amorphous Ga-Zn oxide (Ga:Zn = 1:1), Ga atom (bonded to 5 O; 2.30 Å from the defect) at interstitial H (charge +1; as a hydroxyl; nearest metals Zn at 2.3 Å, Ga at 2.3 Å, Zn at 2.4 Å, Ga at 2.6 Å and Ga at 2.6 Å); DFT-r2SCAN (remark: such values missed their lab check; a learned potential made the glass); ⁷¹Ga C_Q 12.3 MHz; electric-field-gradient (EFG) asymmetry η 0.04
amorphous Ga-Zn mixed oxide with a molar Ga-to-Zn ratio of 2:1, Ga atom (bonded to 4 O; 3.52 Å from the defect) at an O vacancy holding one H (charge -1; as H on metal; the missing O was bonded to 3 Ga; nearest metals Ga at 1.7 Å, Ga at 1.8 Å, Ga at 2.2 Å, Zn at 2.9 Å and Ga at 3.1 Å); DFT-r2SCAN (remark: such values missed their lab check; a learned potential made the glass; metals trap two of the electrons); ⁷¹Ga C_Q 14.0 MHz; electric-field-gradient (EFG) asymmetry η 0.69